formula; space group; theory; remark; ΔE_f [eV atom⁻¹]
B₃As₂Sb; P4̄m2, #115; DFT-r2SCAN; -; 0.08
MgPt₄ZnSb; P4/mmm, #123; PET-OMat-S (machine-learned potential); -; -0.52
FeWF6; Fm-3m; DFT-r2SCAN; -; -2.50
SrYPb₄; I4̄m2, #119; r²SCAN+SOC; -; -0.36
Cs₂NaAsBr₂Cl₄; I4/mmm, #139; DFT-PBEsol; -; -1.48
Mn₂InC₂; Cmmm, #65; DFT-r2SCAN; "not the ground state; doubtful"; 0.43
HgCdSn2Sb4; I-4; rev-vdW-DF2; -; 0.05
NbPt2; I4/mmm; RPA@r²SCAN; -; -0.73